Computed values

Within r2SCAN+rVV10, a free-standing (001) film of 6 cation layers cut from monoclinic (P21/c) HfO2 (2×1 cell, bare, doped with 1 Nb for Hf and 1 N for O per 53 Å² cell, dopants in the outermost cation layer) (remark: not checked against measurements) is found to have an average effective coordination number of Nb of 4.1, an average Nb–ligand distance in the first coordination shell of 1.909 Å, a mean QTAIM charge of Nb of 2.63 e, a mean cation coordination number of N of 4, an average N–ligand distance in the first coordination shell of 2.120 Å and a mean QTAIM charge of N of -1.59 e.